Within ωB97X-D3(BJ), gaseous CoCl2(PMe3)⁺ (triplet, cation of: dichloro(trimethylphosphine)cobalt) is found to have a charge on the Co atom from Hirshfeld population analysis (HPA) of 0.37 e, a net charge on each Cl atom from Hirshfeld population analysis of -0.10 e, a Hirshfeld charge on the trimethylphosphine ligand of 0.83 e, a Hirshfeld Nα − Nβ for the Co atom of 2.08, a lowest Hirshfeld spin population on a single Cl atom of 0.07 and a maximum Hirshfeld Nα − Nβ on one Cl atom of 0.08.
Within ωB97X-D3(BJ), gaseous CoO⁻ (quintet, anion of: cobalt monoxide) (remark: a ground state's spin is unsure) is found to have a charge on the Co atom from Hirshfeld population analysis (HPA) of -0.42 e, a charge on the O atom from Hirshfeld population analysis (HPA) of -0.58 e, a Hirshfeld Nα − Nβ for the Co atom of 3.35 and a Hirshfeld Nα − Nβ for the O atom of 0.65.
gaseous Co(tmeda)⁺ (triplet, cation of: (tetramethylethylenediamine)cobalt) was studied in ωB97X-D3(BJ), where its charge on the Co atom from Hirshfeld population analysis (HPA) equals 0.33 e, its Hirshfeld charge on the tetramethylethylenediamine ligand equals 0.67 e, its Hirshfeld Nα − Nβ for the Co atom equals 1.93 and its Hirshfeld spin population on the tetramethylethylenediamine ligand equals 0.07.
Within ωB97X-D3(BJ), gaseous Co(PF3)3⁺ (triplet, cation of: tris(trifluorophosphine)cobalt) is found to have a charge on the Co atom from Hirshfeld population analysis (HPA) of 0.17 e, a Hirshfeld charge on each trifluorophosphine ligand of 0.28 e, a Hirshfeld Nα − Nβ for the Co atom of 1.88 and a Hirshfeld spin population on each trifluorophosphine ligand of 0.04.
gaseous CoI2⁺ (quintet, cation of: cobalt diiodide) was studied in ωB97X-D3(BJ) (remark: a ground state's spin is unsure), where its charge on the Co atom from Hirshfeld population analysis (HPA) equals 0.41 e, its net charge on each I atom from Hirshfeld population analysis equals 0.29 e, its Hirshfeld Nα − Nβ for the Co atom equals 2.58 and its Hirshfeld Nα − Nβ for each I atom equals 0.71.
Within ωB97X-D3(BJ), gaseous Co(CO)(NO)(PF3)⁻ (doublet, anion of: carbonyl(nitrosyl)(trifluorophosphine)cobalt) is found to have a charge on the Co atom from Hirshfeld population analysis (HPA) of -0.18 e, a net Hirshfeld charge on coordinated CO of -0.24 e, a Hirshfeld charge on the nitrosyl ligand of -0.35 e, a Hirshfeld charge on the PF3 ligand of -0.23 e, a Hirshfeld Nα − Nβ for the Co atom of -0.67 and a Hirshfeld fragment spin population ρ_spin of the carbonyl ligand of 0.23.
gaseous Co(EtCp) (name: (ethylcyclopentadienyl)cobalt) was studied in ωB97X-D3(BJ), where its charge on the Co atom from Hirshfeld population analysis (HPA) equals 0.23 e, its EtCp ligand charge (Hirshfeld) equals -0.23 e, its Hirshfeld Nα − Nβ for the Co atom equals 1.88 and its Hirshfeld spin population on the ethylcyclopentadienyl ligand equals 0.12.
Within ωB97X-D3(BJ), gaseous CoO(OH) (name: hydroxooxocobalt) is found to have a charge on the Co atom from Hirshfeld population analysis (HPA) of 0.61 e, a Hirshfeld net atomic charge of the lone O substituent at the central Co of -0.35 e, a Hirshfeld charge on the OH ligand of -0.27 e, a Hirshfeld Nα − Nβ for the Co atom of 2.94, a Hirshfeld Nα − Nβ for the terminal O on the central Co of 0.92 and a Hirshfeld ρs(OH ligand) of 0.15.
Within ωB97X-D3(BJ), gaseous Co(CO)(NO)(PH3) (name: carbonyl(nitrosyl)(phosphine)cobalt) is found to have a charge on the Co atom from Hirshfeld population analysis (HPA) of 0.04 e, a net Hirshfeld charge on coordinated CO of -0.04 e, a Hirshfeld charge on the nitrosyl ligand of -0.21 e and a Hirshfeld partial charge on the phosphine ligand of 0.21 e.
Within ωB97X-D3(BJ), gaseous Co(CO)(NO)(N2)⁻ (doublet, anion of: carbonyl(dinitrogen)(nitrosyl)cobalt) is found to have a charge on the Co atom from Hirshfeld population analysis (HPA) of -0.12 e, a net Hirshfeld charge on coordinated CO of -0.29 e, a Hirshfeld charge on the nitrosyl ligand of -0.40 e, a Hirshfeld charge on the dinitrogen ligand of -0.19 e, a Hirshfeld Nα − Nβ for the Co atom of -0.90 and a Hirshfeld fragment spin population ρ_spin of the carbonyl ligand of 0.30.
gaseous CoCp(OH2)⁻ (doublet, rearranged, anion of: aqua(cyclopentadienyl)cobalt) was studied in ωB97X-D3(BJ), where its charge on the Co atom from Hirshfeld population analysis (HPA) equals -0.01 e and its Hirshfeld Nα − Nβ for the Co atom equals 0.97.
Within ωB97X-D3(BJ), gaseous CoCl2(SMe2)⁺ (quintet, cation of: dichloro(dimethyl sulfide)cobalt) (remark: a ground state's spin is unsure) is found to have a charge on the Co atom from Hirshfeld population analysis (HPA) of 0.48 e, a net charge on each Cl atom from Hirshfeld population analysis of -0.02 e, a Hirshfeld charge on the dimethyl sulfide ligand of 0.55 e, a Hirshfeld Nα − Nβ for the Co atom of 2.89, a Hirshfeld Nα − Nβ for each Cl atom of 0.43 and a Hirshfeld spin population on the dimethyl sulfide ligand of 0.25.
Within ωB97X-D3(BJ), gaseous CoF3⁺ (sextet, cation of: cobalt trifluoride) (remark: a ground state's spin is unsure) is found to have a charge on the Co atom from Hirshfeld population analysis (HPA) of 1.05 e, a net charge on each F atom from Hirshfeld population analysis of -0.02 e, a Hirshfeld Nα − Nβ for the Co atom of 3.35 and a Hirshfeld Nα − Nβ for each F atom of 0.55.
Within ωB97X-D3(BJ), gaseous Co(OAc)2⁻ (triplet, rearranged, anion of: bis(acetato)cobalt) is found to have a charge on the Co atom from Hirshfeld population analysis (HPA) of 0.11 e and a Hirshfeld Nα − Nβ for the Co atom of 1.94.